gas-phase reaction Al(C2H5)2Cp → AlH(C2H5)Cp + C2H4
functional: r²SCAN+rVV10//PBE0-D3(BJ)
remark: the same calculation in ωB97M-V missed its lab check on main-group barriers
enthalpy barrier at 298 K for one step: 141.8 kJ mol⁻¹

gas-phase reaction HfCl4 + Si(OH)(OSiH3)3 → Hf(OH)Cl3 + SiCl(OSiH3)3, second reactant: a molecular model of a lone silanol; surface modeled: silica
functional: ωB97M-V//ωB97X-D3(BJ)
remark: not checked against measurements; the saddle lies below the separated products; another of the model's groups binds in the highest saddle, which may lie too low
activation enthalpy ΔH‡ at 298 K for the singlet pathway from isolated reactants: 1.9 kJ mol⁻¹

the gas-phase reaction NbEt5 + NH3 → NbEt4(NH2) + C2H6
functional: CCSD(T)//PBE0-D3(BJ)
remark: not checked against measurements; the barrier from the reactants' complex may be much higher
apparent enthalpy barrier of the single step at 298 K, relative to infinitely separated reactants: 51.9 kJ mol⁻¹

the gas-phase insertion SiHCl3 + SiH2 → SiH2ClSiHCl2
functional: PW6B95-D3(BJ)//ωB97X-D3(BJ)
remark: the same calculation in ωB97M-V missed its lab check on activation energies
activation enthalpy ΔH‡ at 298 K for the singlet pathway from isolated reactants: -33.3 kJ mol⁻¹

gas-phase abstraction Ir(EtCp)(chd) + CH3 → Ir(cyclo[C(CH2CH2)CHCHCHCH])(chd) + CH4, chd: 1,3-cyclohexadiene
functional: PW6B95-D3(BJ)//ωB97X-D3(BJ)
remark: the same calculation in ωB97M-V missed its lab check on activation energies
enthalpy of the doublet transition state relative to the separated reactants at 298 K: 45.2 kJ mol⁻¹

gas-phase protolysis Ru(C2H5)Cp(CO)2 + HCOOH → Ru(C2H5)(HCOO)(CO)2 + CpH
functional: PW6B95-D3(BJ)//ωB97X-D3(BJ) (ωB97X-V for some structures)
remark: the same calculation in ωB97M-V missed its lab check on activation energies
activation enthalpy ΔH‡ at 298 K for the singlet pathway from isolated reactants: 131.6 kJ mol⁻¹

gas-phase reaction Si(OMe)3(StBu) → Si(OMe)3(SH) + Me2C=CH2
functional: CCSD(T)//PBE0-D3(BJ)
remark: not checked against measurements
one-step enthalpic barrier at 298 K: 220.5 kJ mol⁻¹

abstraction ZnCl2(g) + H(g) → ZnCl(g) + HCl(g)
functional: CCSD(T)//ωB97X-D3(BJ)
remark: the same calculation in ωB97M-V missed its lab check on activation energies; its basis overbinds saddles with such heavy atoms, so the barrier is probably too low
enthalpy of the doublet transition state relative to the separated reactants at 298 K: 32.4 kJ mol⁻¹

the gas-phase reaction Si(CH3)2(N(CH3)2)2 + SiH(NH2)3 → SiH(CH3)2(N(CH3)2) + Si(NH2)3(N(CH3)2), second reactant: a molecular model of a hydride on nitride; surface modeled: silicon nitride
functional: PBE0-D3(BJ)//ωB97X-D3(BJ)
remark: not checked against measurements
activation enthalpy ΔH‡ at 298 K for the singlet pathway from isolated reactants: 83.3 kJ mol⁻¹

the gas-phase reaction SnH3(OiPr) → SnH2 + iPrOH
functional: CCSD(T)//PBE0-D3(BJ)
remark: not checked against measurements
one-step enthalpic barrier at 298 K: 190.0 kJ mol⁻¹

gas-phase reaction SiH4 → SiH2 + H2
functional: CCSD(T)//PBE0-D3(BJ)
remark: the same calculation in ωB97M-V missed its lab check
one-step enthalpic barrier at 298 K: 238.6 kJ mol⁻¹

the gas-phase reaction SnEt4 + H2O → SnEt3(OH) + C2H6
functional: PBE0-D3(BJ)
remark: not checked against measurements; the barrier from the reactants' complex may be much higher
apparent enthalpy barrier of the single step at 298 K, relative to infinitely separated reactants: 129.0 kJ mol⁻¹
ΔS‡ (298 K, 1 bar), one step, relative to separated reactants: -153 J/(mol K)

gas-phase reaction MoO2Br2 + SiH(NH2)3 → MoH(O)2Br + SiBr(NH2)3, second reactant: a molecular model of a hydride on nitride; surface modeled: silicon nitride
functional: PBE0-D3(BJ)//ωB97X-D3(BJ) (ωB97X-V for some structures)
remark: not checked against measurements; the saddle lies below the separated products; another of the model's groups binds in the highest saddle, which may lie too low
activation enthalpy ΔH‡ at 298 K for the singlet pathway from isolated reactants: 13.7 kJ mol⁻¹

gas-phase reaction Rh(MeCp)(cod) + NH3 → Rh(NH2)(cod) + MeCpH, cod: 1,5-cyclooctadiene
functional: CCSD(T)//PBE0-D3(BJ)
remark: not checked against measurements; the saddle lies below the separated products; the barrier from the reactants' complex may be much higher
apparent enthalpy barrier of the single step at 298 K, relative to infinitely separated reactants: 155.1 kJ mol⁻¹

gas-phase reaction SiH3OCH(CH2N(CH3)2)(CH3) → SiHOCH(CH2N(CH3)2)(CH3) + H2
functional: CCSD(T)//PBE0-D3(BJ)
remark: the same calculation in ωB97M-V missed its lab check on main-group barriers
enthalpy barrier at 298 K for one step: 258.3 kJ mol⁻¹

the gas-phase oxidative addition Ir(acac)(CO) + H2O → IrH(acac)(OH)(CO), acac: acetylacetonate
functional: r²SCAN-D4//ωB97X-D3(BJ)
remark: the same calculation in ωB97M-V missed its lab check on activation energies
activation enthalpy ΔH‡ at 298 K for the singlet pathway from isolated reactants: -70.2 kJ mol⁻¹